DFT results

r²SCAN gives rhombohedral CrMo3Ru2 (R-3m, No. 166) (+2.4% biaxial strain in the (11-20) plane) an average volume per atom of 15.0 Å³/atom.